Computed values

Task: estimate the r2SCAN+rVV10 result for K2AgPbBr6 in P21/c.
Answer: heat of formation -1.20 eV/atom

Task: estimate the r2SCAN+rVV10 result for CuMnIn$_2$Se$_4$ in I$\bar{4}$2m.
Answer: mean Bader charge on copper atoms 0.43 e, mean Bader charge on manganese atoms 1.06 e, mean Bader charge on indium atoms 0.98 e and mean Bader charge on selenium atoms -0.86 e